Computed values

Task: estimate the DFT (r2SCAN) result for Ba$_{2}$Ag$_{5}$Ga$_{5}$ in Amm2, No. 38.
Answer: barium 5p occupation number per atom 6.0, Ba 5p-band center vs. E$_{F}$ (occupied states) -14.07 eV, silver 4d occupation number per atom 9.8, Ag 4d-band center vs. E$_{F}$ (occupied states) -5.28 eV, gallium 4s occupation number per atom 1.2 and Ga 4s-band center vs. E$_{F}$ (occupied states) -6.55 eV

Task: estimate the r²SCAN+rVV10 result for C$_{17}$H$_{13}$FO$_{4}$S in P-1, No. 2.
Answer: carbon 2p occupation number per atom 2.7, carbon 2p band centre (filled states only, valence band top at zero) -5.93 eV, hydrogen 1s occupation number per atom 0.7, hydrogen 1s band centre (filled states only, valence band top at zero) -6.52 eV, oxygen 2p occupation number per atom 4.3 and oxygen 2p band centre (filled states only, valence band top at zero) -5.29 eV

Task: estimate the DFT (r2SCAN) result for Y$_{4}$Zn$_{2}$GaAl in R-3m, No. 166.
Answer: gallium 4p occupation number per atom 2.6, Ga 4p-band center vs. E$_{F}$ (occupied states) -1.79 eV, aluminum 3p occupation number per atom 2.6 and Al 3p-band center vs. E$_{F}$ (occupied states) -1.87 eV

Task: estimate the DFT (r2SCAN) result for KSr$_{4}$(BO$_{3}$)$_{3}$ in Ama2, No. 40.
Answer: potassium 3p occupation number per atom 6.0, potassium 3p band centre (filled states only, valence band top at zero) -12.66 eV, boron 2p occupation number per atom 1.1, boron 2p band centre (filled states only, valence band top at zero) -3.91 eV, oxygen 2p occupation number per atom 5.1 and oxygen 2p band centre (filled states only, valence band top at zero) -2.26 eV

Q: What does r²SCAN+rVV10 give for BaGaAs in P3m1, No. 156?
A: The barium 5p occupation number per atom is 5.9, the barium 5p band centre (filled states only, valence band top at zero) is -13.72 eV, the gallium 4s occupation number per atom is 1.5, the gallium 4s band centre (filled states only, valence band top at zero) is -5.56 eV, the gallium 4p occupation number per atom is 2.2 and the arsenic 4s occupation number per atom is 1.6.

Q: What does DFT (r2SCAN) give for BiNbO$_{4}$ in C2, No. 5?
A: The bismuth 6s occupation number per atom is 1.7, the bismuth 6s band centre (filled states only, valence band top at zero) is -7.86 eV, the bismuth 6p occupation number per atom is 1.2, the bismuth 6p band centre (filled states only, valence band top at zero) is -3.98 eV, the niobium 4d occupation number per atom is 2.6 and the niobium 4d band centre (filled states only, valence band top at zero) is -3.84 eV.

Q: What does DFT (r2SCAN) give for NaAg$_{2}$Bi$_{3}$S$_{6}$ in C2/m, No. 12?
A: The silver 4d occupation number per atom is 9.9, the silver 4d band centre (filled states only, valence band top at zero) is -3.15 eV, the bismuth 6s occupation number per atom is 2.0, the bismuth 6s band centre (filled states only, valence band top at zero) is -10.33 eV, the bismuth 6p occupation number per atom is 2.2 and the sulfur 3p occupation number per atom is 4.8.

Q: What does r²SCAN+rVV10 give for K$_{4}$CaBr$_{6}$ in R-3c, No. 167?
A: The potassium 3p occupation number per atom is 6.0, the potassium 3p band centre (filled states only, valence band top at zero) is -11.81 eV, the bromine 4p occupation number per atom is 5.8 and the bromine 4p band centre (filled states only, valence band top at zero) is -0.87 eV.

Task: estimate the DFT (r2SCAN) result for LaYPd$_{4}$ in F-43m, No. 216.
Answer: palladium 4d occupation number per atom 9.3 and Pd 4d-band center vs. E$_{F}$ (occupied states) -3.26 eV

Task: estimate the r²SCAN+rVV10 result for C$_{14}$H$_{20}$N$_{6}$NiS$_{4}$ in P-1, No. 2.
Answer: hydrogen 1s occupation number per atom 0.6, hydrogen 1s band centre (filled states only, valence band top at zero) -6.61 eV, sulfur 3p occupation number per atom 4.3 and sulfur 3p band centre (filled states only, valence band top at zero) -3.55 eV

Q: What does r²SCAN+rVV10 give for GaSbTe$_{3}$ in P2$_{1}$/m, No. 11?
A: The tellurium 5s occupation number per atom is 1.8, the tellurium 5s band centre (filled states only, valence band top at zero) is -11.11 eV, the tellurium 5p occupation number per atom is 4.2 and the tellurium 5p band centre (filled states only, valence band top at zero) is -2.63 eV.

Task: estimate the r²SCAN+U result for Co$_{3}$Nb(PO$_{4}$)$_{4}$ in Pm, No. 6.
Answer: cobalt 3d occupation number per atom 7.0, cobalt 3d band centre (filled states only, valence band top at zero) -3.65 eV, niobium 4d occupation number per atom 2.5, niobium 4d band centre (filled states only, valence band top at zero) -6.09 eV, phosphorus 3p occupation number per atom 1.0 and phosphorus 3p band centre (filled states only, valence band top at zero) -6.24 eV

Q: What does r²SCAN+rVV10 give for Sr6In2NF in Fm-3m?
A: The fluorine 2p occupation number per atom is 5.8 and the F 2p-band center vs. E$_{F}$ (occupied states) is -7.65 eV.

Q: What does r²SCAN+rVV10 give for C11H23FeN2SSi2 in P-1?
A: The nitrogen 2p occupation number per atom is 4.1, the nitrogen 2p band centre (filled states only, valence band top at zero) is -3.85 eV, the hydrogen 1s occupation number per atom is 0.7, the hydrogen 1s band centre (filled states only, valence band top at zero) is -5.09 eV, the iron 3d occupation number per atom is 6.2 and the iron 3d band centre (filled states only, valence band top at zero) is -3.10 eV.

Q: What does DFT (r2SCAN) give for Sc$_{4}$MgAgIn$_{2}$ in R-3m, No. 166?
A: The indium 5p occupation number per atom is 3.1 and the In 5p-band center vs. E$_{F}$ (occupied states) is -2.27 eV.

Q: What does DFT (r2SCAN) give for Zr4FeNiAs2 in Pm?
A: The arsenic 4s occupation number per atom is 1.5, the As 4s-band center vs. E$_{F}$ (occupied states) is -11.98 eV, the arsenic 4p occupation number per atom is 3.8 and the As 4p-band center vs. E$_{F}$ (occupied states) is -4.11 eV.